Simulation summary

Formula; Space group; Method; Remark; E_mix (ref. HfPtNiZn and ZrPtNiZn, both F-43m) [meV per atom]
Zn₃Ni₃Pt₃Zr₂Hf; Imm2, orthorhombic; HSE12s; doubtful: the cell and its end members may not have kept one structure; 0.069